Computed values

| compound | space group | case | lab value | functional | result |
|---|---|---|---|---|---|
| Lu4Si3GeO14 | R-3m | - | - | DFT-HSE06 | mass per unit volume 8.110 g/cm^3; average nearest-neighbor distance ⟨d_NN⟩ 1.886 Å; cell length a 6.784 Å; unit cell dimension c 16.66 Å; average first-shell bond length around the Lu site 2.306 Å |
| AuHg2InS4 | Cm | - | - | DFT-r2SCAN | mass per unit volume 6.884 g/cm^3; average nearest-neighbor distance ⟨d_NN⟩ 2.471 Å; cell length a 15.37 Å; cell parameter along the b axis 4.125 Å; unit cell dimension c 7.243 Å; lattice angle β of the conventional cell 117.9 deg |
| orthorhombic PbNa2GeO4 | I222 | - | - | DFT-r2SCAN | mass per unit volume 5.806 g/cm^3; average nearest-neighbor distance ⟨d_NN⟩ 2.012 Å; cell length a 5.751 Å; cell parameter along the b axis 5.752 Å; unit cell dimension c 6.740 Å; mean bond length between the Na site and its 4 nearest neighbours 2.220 Å |
| monoclinic CoMoSe4 | P2/c | - | - | DFT-PBEsol | mass per unit volume 7.282 g/cm^3; average nearest-neighbor distance ⟨d_NN⟩ 2.348 Å; cell length a 5.266 Å; cell parameter along the b axis 6.818 Å; unit cell dimension c 5.981 Å; lattice angle β of the conventional cell 91.32 deg |
| trigonal PdCo7Ge4 | P-3m1 | - | - | DFT-PBEsol | mass per unit volume 9.719 g/cm^3; average nearest-neighbor distance ⟨d_NN⟩ 2.356 Å; cell length a 3.970 Å; unit cell dimension c 10.13 Å; average first-shell bond length around the Co site 2.549 Å |
| cubic K2SnF6 | Fm-3m | - | - | DFT-r2SCAN | mass per unit volume 3.485 g/cm^3; average nearest-neighbor distance ⟨d_NN⟩ 2.197 Å; cell length a 8.399 Å; average first-shell bond length around the F site 1.975 Å |
| monoclinic Pb3HgSSe3 | Pm | - | - | DFT-HSE06 | mass per unit volume 6.734 g/cm^3; average nearest-neighbor distance ⟨d_NN⟩ 2.773 Å; cell length a 6.309 Å; cell parameter along the b axis 4.523 Å; unit cell dimension c 9.430 Å; lattice angle β of the conventional cell 90.22 deg |
| tetragonal KGaS2 | I-42d | - | - | DFT-HSE06 | mass per unit volume 2.821 g/cm^3; average nearest-neighbor distance ⟨d_NN⟩ 2.498 Å; cell length a 6.886 Å; unit cell dimension c 8.586 Å; mean bond length between the K site and its 4 nearest neighbours 3.133 Å |
| orthorhombic SrPbO3 | Imma | - | SrPbO3 (perovskite, Pnma): density 7.828 g/cm³ (from unit-cell volume) | DFT-r2SCAN | mass per unit volume 7.629 g/cm^3; average nearest-neighbor distance ⟨d_NN⟩ 2.235 Å; cell length a 5.934 Å; cell parameter along the b axis 8.394 Å; unit cell dimension c 5.993 Å; mean bond length between the Pb site and its 6 nearest neighbours 2.173 Å |
| CoIr3 | Pm-3m | +2.4% biaxial strain in the (001) plane | - | DFT-r2SCAN | mass per unit volume 19.21 g/cm^3; average nearest-neighbor distance ⟨d_NN⟩ 2.669 Å; minimum first-shell distance around Ir 2.669 Å; longest center-to-vertex distance in the Ir coordination polyhedron 2.728 Å; ε_⊥ (normal to the (001) plane) -2.030 % |
| trigonal HfMn3Mg8 | P3m1 | - | - | DFT-r2SCAN | mass per unit volume 3.548 g/cm^3; average nearest-neighbor distance ⟨d_NN⟩ 2.884 Å; cell length a 5.627 Å; unit cell dimension c 9.176 Å; average first-shell bond length around the Mg site 3.026 Å |
| orthorhombic Hf2InSi2 | Immm | - | - | DFT-r2SCAN | mass per unit volume 9.737 g/cm^3; average nearest-neighbor distance ⟨d_NN⟩ 2.598 Å; cell length a 3.993 Å; cell parameter along the b axis 5.871 Å; unit cell dimension c 7.682 Å; mean bond length between the In site and its 4 nearest neighbours 2.662 Å |
| CdSnS | P21/m | - | - | DFT-PBEsol | mass per unit volume 5.946 g/cm^3; average nearest-neighbor distance ⟨d_NN⟩ 2.645 Å; cell length a 6.243 Å; cell parameter along the b axis 3.990 Å; unit cell dimension c 6.489 Å; lattice angle β of the conventional cell 114.6 deg |
| Ag2GaBiGeO6 | C2 | - | - | DFT-r2SCAN | mass per unit volume 6.843 g/cm^3; average nearest-neighbor distance ⟨d_NN⟩ 2.001 Å; cell length a 5.415 Å; cell parameter along the b axis 9.477 Å; unit cell dimension c 6.342 Å; lattice angle β of the conventional cell 98.59 deg |
| tetragonal Ti10Mn8FeMo | I4/mmm | - | - | DFT-PBEsol | mass per unit volume 6.871 g/cm^3; average nearest-neighbor distance ⟨d_NN⟩ 2.550 Å; cell length a 4.177 Å; unit cell dimension c 29.64 Å; mean bond length between the Mo site and its 8 nearest neighbours 2.607 Å |
| cubic Ba2ScAuS6 | Fm-3m | - | - | DFT-r2SCAN | mass per unit volume 4.913 g/cm^3; average nearest-neighbor distance ⟨d_NN⟩ 2.642 Å; cell length a 9.859 Å; mean bond length between the S site and its 2 nearest neighbours 2.465 Å |